crystal & symmetry & case & method & remark & result \\
\hline
ordered Hf0.5Zr0.5O2 & Cmmm & Y dopant on a Hf site, with the pure elements as reservoirs & HSE06 & a lower state may be missing; a hybrid suits this metal reservoir poorly; not checked against measurements & formation energy with Fermi level in mid gap 0.82 eV; most stable charge with Fermi level in mid gap -1 e; formation energy with Fermi level at valence band top (charge +1) 2.83 eV; formation energy with Fermi level at valence band top (charge 0) 3.14 eV; formation energy with Fermi level at valence band top (charge -1) 3.48 eV \\
zinc-blende indium phosphide & - & interstitial Ta atom, with the pure elements as reservoirs & HSE06 & a lower state may be missing; a hybrid suits this metal reservoir poorly; not checked against measurements & formation energy with Fermi level in mid gap 3.67 eV; most stable charge with Fermi level in mid gap 2 e; formation energy with Fermi level at valence band top (charge +4) 1.00 eV; formation energy with Fermi level at valence band top (charge +3) 1.62 eV; formation energy with Fermi level at valence band top (charge +2) 2.25 eV; formation energy with Fermi level at valence band top (charge +1) 3.56 eV \\
t-zirconia & - & Be dopant on a Zr site, with the pure elements as reservoirs & r2SCAN with HSE06 band edges & not checked against measurements & formation energy with Fermi level in mid gap 5.87 eV; most stable charge with Fermi level in mid gap -2 e \\
ZnInGaO4 & R3m & Ag on In's site, with the pure elements as reservoirs & rev-vdW-DF2 with HSE06 band edges & not checked against measurements & formation energy with Fermi level in mid gap 4.71 eV; most stable charge with Fermi level in mid gap 0.00 e \\
zinc-blende cadmium sulfide & F-43m & interstitial Cl atom, with the pure elements as reservoirs & rev-vdW-DF2 with HSE06 band edges & a lower state may be missing; not checked against measurements & formation energy with Fermi level in mid gap 0.78 eV; most stable charge with Fermi level in mid gap 1 e \\
hexagonal boron nitride & - & H dopant on a N site, with the pure elements as reservoirs & rev-vdW-DF2 with HSE06 band edges & not checked against measurements & formation energy with Fermi level in mid gap 6.40 eV; most stable charge with Fermi level in mid gap 0.00 e \\
ordered Ge0.25Si0.75 & P-4m2 & Au dopant on a Si site, an ordered alloy, on the 2g site with 2 Si + 2 Ge neighbours at a mean 2.38 Å, with the pure elements as reservoirs & r2SCAN with HSE06 band edges & not checked against measurements & formation energy with Fermi level in mid gap 1.73 eV; most stable charge with Fermi level in mid gap 0.00 e \\
anatase TiO2 & I41/amd & interstitial Ag, with the pure elements as reservoirs & rev-vdW-DF2 with HSE06 band edges & a lower state may be missing; not checked against measurements & formation energy with Fermi level in mid gap 1.81 eV; most stable charge with Fermi level in mid gap 2 e \\
rhombohedral Sb2Te3 & R-3m & Si on Te's site, on the 3a site with 6 Sb neighbours at a mean 3.17 Å, with the pure elements as reservoirs & HSE06 & an unsure finite-size correction; not checked against measurements & formation energy with Fermi level in mid gap 1.26 eV; most stable charge with Fermi level in mid gap -2 e; formation energy with Fermi level at valence band top (charge -2) 1.70 eV \\
zinc-blende ZnSe & F-43m & In dopant on a Zn site, with the pure elements as reservoirs & rev-vdW-DF2 with HSE06 band edges & not checked against measurements & formation energy with Fermi level in mid gap 0.59 eV; most stable charge with Fermi level in mid gap 1 e \\
rhombohedral barium titanate & - & interstitial C atom, with the pure elements as reservoirs & rev-vdW-DF2 with HSE06 band edges & a lower state may be missing; not checked against measurements & formation energy with Fermi level in mid gap 2.05 eV; most stable charge with Fermi level in mid gap 4 e \\
romarchite (tin monoxide) & - & Si dopant on a Sn site, with the pure elements as reservoirs & rev-vdW-DF2 with HSE06 band edges & an unsure finite-size correction; not checked against measurements & formation energy with Fermi level in mid gap 0.03 eV; most stable charge with Fermi level in mid gap 0.00 e \\